{"formula": "ScTeS", "sg": "Cmcm, No. 63", "xc": "r2SCAN+rVV10", "Sc-site V_zz [×10²¹ V/m²]": -0.76, "quadrupole asymmetry parameter for scandium": 0.20, "abs(C_Q) for Sc [MHz]": 4.05, "highest Sc NQR frequency [MHz]": 0.863, "Te-site V_zz [×10²¹ V/m²]": 63.1, "quadrupole asymmetry parameter for tellurium": 0.38}
{"formula": "YCoC2", "sg": "Amm2, No. 38", "xc": "DFT-r2SCAN", "Y-site V_zz [×10²¹ V/m²]": 1.83, "quadrupole asymmetry parameter for yttrium": 0.99, "Co-site V_zz [×10²¹ V/m²]": 8.63, "quadrupole asymmetry parameter for cobalt": 0.23, "abs(C_Q) for Co [MHz]": 87.6, "highest Co NQR frequency [MHz]": 18.7}